CsCl-type RuAl, Pb_Ru defect, 1 out of 16 by DFT (r2SCAN) -> density of electronic states g(E) within roughly 0.4 eV on either side of the Fermi level 0.587 states/eV per atom
La3O8 [P-31m, #162] by DFT (r2SCAN) -> density of electronic states g(E) within roughly 0.4 eV on either side of the Fermi level 1.554 states/eV per atom
CaScPt2Ga2 [P-3m1, #164], Nb_Sc defect, 1 out of 6 by hybrid DFT (HSE06) -> density of electronic states g(E) within roughly 0.4 eV on either side of the Fermi level 0.449 states/eV per atom
LaAg4In8 [C2/m, #12], Pt_Ag defect (site 2 of 2), dopant: Pt, 25% by DFT (r2SCAN) -> density of electronic states g(E) within roughly 0.4 eV on either side of the Fermi level 0.332 states/eV per atom